Simulation summary

1. tetragonal La$_2$PbHfO$_6$ (P4/mmm): DFT-r2SCAN (remark: doubtful) DOS within ~0.2 eV of E$_F$ 0.620 states/eV per atom